{"compound": "O_i defect in amorphous In-Ga-Zn oxide, cation ratio In:Ga:Zn = 2:1:3", "system": "at a site where it rests at charge 0 as a peroxide ion, with O bonded to Zn at 2.14 Å, In at 2.27 Å, In at 2.34 Å, and O bonded to Zn at 2.06 Å, Zn at 2.07 Å, Ga at 2.23 Å, Fermi level at the conduction band minimum, against ½O2", "method": "hybrid DFT (HSE06)", "remark": "a learned potential made the glass; not checked against measurements, and a related check on crystals missed; a single hole may be bound too weakly; one site in one model", "formation energy (charge -1) [eV]": 0.39}
{"compound": "a-In-Zn-O (In:Zn = 5:1) containing an F_i defect", "system": "site average, EF at the conduction-band edge, referenced to ½F2", "method": "DD-PBE0", "remark": "a learned potential made the glass; not checked against measurements", "formation energy (charge -1) [eV]": -3.04}
{"compound": "atomic Ti adsorbed on N/Ti-terminated TiN(100)", "method": "rev-vdW-DF2", "remark": "this method missed its lab check", "formation energy (against Ti(s)) [eV]": 2.10}
{"compound": "adsorbed MoO2(C2H5)Cl on Mo(110)", "method": "RPBE//rev-vdW-DF2", "remark": "the same calculation in rev-vdW-DF2 missed its lab check", "formation energy (against Mo(s), CH4(g), HCl(g), H2O(g) and H2(g)) [eV]": -0.77}